formula; symmetry; method; average volume per atom [Å³/atom]
LiTaSe3; R-3c, No. 167; PET-OMAD-S (machine-learned potential); 21.9